Computed values

Formula & Space group & Theory & Result \\
\hline
Sc3IrSi3 & Pnma, no. 62 & r2SCAN meta-GGA & Bader partial charge averaged over Sc sites 1.52 e; Bader partial charge averaged over Ir sites -2.18 e; Bader partial charge averaged over Si sites -0.79 e \\
ScSnH & P-6m2, no. 187 & r2SCAN meta-GGA & Bader partial charge averaged over Sc sites 1.56 e; Bader partial charge averaged over Sn sites -0.83 e; Bader partial charge averaged over H sites -0.73 e \\
lutetium oxyfluoride & P21/c, no. 14 & r2SCAN meta-GGA & Bader partial charge averaged over Lu sites 2.25 e; Bader partial charge averaged over O sites -1.42 e; Bader partial charge averaged over F sites -0.83 e \\
NaCePd2In4 & Amm2, no. 38 & r2SCAN meta-GGA & Bader partial charge averaged over Na sites 0.80 e; Bader partial charge averaged over Ce sites 1.41 e; Bader partial charge averaged over Pd sites -1.04 e; Bader partial charge averaged over In sites -0.03 e \\
RbCuC2 & P42/mmc, no. 131 & r2SCAN meta-GGA & Bader partial charge averaged over Rb sites 0.84 e; Bader partial charge averaged over Cu sites 0.40 e; Bader partial charge averaged over C sites -0.62 e \\
Sr3Pd2Au3 & Cmcm, no. 63 & r2SCAN meta-GGA & Bader partial charge averaged over Sr sites 1.42 e; Bader partial charge averaged over Pd sites -0.73 e; Bader partial charge averaged over Au sites -0.93 e \\
ScTi3Ru4 & Pmmm, no. 47 & r2SCAN meta-GGA & Bader partial charge averaged over Sc sites 1.49 e; Bader partial charge averaged over Ti sites 1.44 e; Bader partial charge averaged over Ru sites -1.45 e \\
KSrRhO3 & C2/m, no. 12 & r2SCAN meta-GGA & Bader partial charge averaged over K sites 0.82 e; Bader partial charge averaged over Sr sites 1.59 e; Bader partial charge averaged over Rh sites 1.09 e; Bader partial charge averaged over O sites -1.17 e \\
Mg2RhIn2 & I41/amd, no. 141 & r2SCAN meta-GGA & Bader partial charge averaged over Mg sites 1.45 e; Bader partial charge averaged over Rh sites -1.81 e; Bader partial charge averaged over In sites -0.55 e \\
Ta2MoTe2S4 & P3m1, no. 156 & r2SCAN+rVV10 & Bader partial charge averaged over Ta sites 1.88 e; Bader partial charge averaged over Mo sites 0.61 e; Bader partial charge averaged over Te sites -0.26 e; Bader partial charge averaged over S sites -0.96 e \\
Pb2Cu(BO3)2 & P21/c, no. 14 & r2SCAN+U & Bader partial charge averaged over Pb sites 1.44 e; Bader partial charge averaged over Cu sites 1.21 e; Bader partial charge averaged over B sites 2.40 e; Bader partial charge averaged over O sites -1.48 e \\
RbCu3Se2 & P-3m1, no. 164 & r2SCAN+rVV10 & Bader partial charge averaged over Rb sites 0.82 e; Bader partial charge averaged over Cu sites 0.23 e; Bader partial charge averaged over Se sites -0.76 e \\
C7H5CuN3O2 & Pnma & r2SCAN+rVV10 & Bader partial charge averaged over Cu sites 1.17 e; Bader partial charge averaged over C sites 0.21 e; Bader partial charge averaged over O sites -1.23 e; Bader partial charge averaged over N sites -0.19 e; Bader partial charge averaged over H sites 0.08 e \\
MgB2C2 & Pnnm, no. 58 & r2SCAN meta-GGA & Bader partial charge averaged over Mg sites 1.69 e; Bader partial charge averaged over B sites 1.86 e; Bader partial charge averaged over C sites -2.71 e \\
C13H9BF2N2O & Cc, no. 9 & r2SCAN+rVV10 & Bader partial charge averaged over C sites 0.19 e; Bader partial charge averaged over H sites 0.11 e; Bader partial charge averaged over B sites 2.43 e; Bader partial charge averaged over O sites -1.15 e; Bader partial charge averaged over N sites -1.55 e; Bader partial charge averaged over F sites -0.86 e \\
Cd2(SeO4)(OH)2 & C2/c, no. 15 & r2SCAN meta-GGA & Bader partial charge averaged over Cd sites 1.40 e; Bader partial charge averaged over H sites 0.61 e; Bader partial charge averaged over Se sites 2.97 e; Bader partial charge averaged over O sites -1.16 e \\
CsLiPuTe3 & Cmcm & r2SCAN+rVV10 & Bader partial charge averaged over Cs sites 0.78 e; Bader partial charge averaged over Li sites 0.87 e; Bader partial charge averaged over Pu sites 1.63 e; Bader partial charge averaged over Te sites -1.09 e \\
CaPd2Ga3 & P6/mmm, no. 191 & r2SCAN meta-GGA & Bader partial charge averaged over Ca sites 1.41 e; Bader partial charge averaged over Pd sites -0.77 e; Bader partial charge averaged over Ga sites 0.04 e \\
CrMnPt6 & P4/mmm & r2SCAN meta-GGA & Bader partial charge averaged over Cr sites 1.19 e; Bader partial charge averaged over Mn sites 1.12 e; Bader partial charge averaged over Pt sites -0.39 e \\
Pt7Ge2Sb & I4/mmm & r2SCAN meta-GGA & Bader partial charge averaged over Pt sites -0.39 e; Bader partial charge averaged over Ge sites 0.87 e; Bader partial charge averaged over Sb sites 1.01 e \\
La4Ni3Ga & Pmm2, no. 25 & r2SCAN meta-GGA & Bader partial charge averaged over La sites 1.14 e; Bader partial charge averaged over Ni sites -1.17 e; Bader partial charge averaged over Ga sites -1.06 e \\
V5Zn2Ga2 & C2/m, no. 12 & r2SCAN meta-GGA & Bader partial charge averaged over V sites 0.46 e; Bader partial charge averaged over Zn sites -0.40 e; Bader partial charge averaged over Ga sites -0.74 e \\
TaNb2In & P4/mmm, no. 123 & r2SCAN meta-GGA & Bader partial charge averaged over Ta sites 0.04 e; Bader partial charge averaged over Nb sites 0.34 e; Bader partial charge averaged over In sites -0.72 e \\
KSiBO4 & P31c, no. 159 & r2SCAN meta-GGA & Bader partial charge averaged over K sites 0.86 e; Bader partial charge averaged over Si sites 3.34 e; Bader partial charge averaged over B sites 2.47 e; Bader partial charge averaged over O sites -1.67 e \\